Simulation summary

With HSE06 on r²SCAN geometries, we obtain for a Zn atom (bonded to 5 O; 3.94 Å from the defect) at an O vacancy (charge 0; the missing O was bonded to 3 In and 1 Ga; nearest metals In at 1.8 Å, In at 2.0 Å, In at 2.2 Å, Ga at 2.4 Å and Ga at 3.3 Å) in am-InGaZnO4 (remark: such values missed their lab check; a learned potential made the glass) a C_Q (e²qQ/h) of ⁶⁷Zn of 29.6 MHz.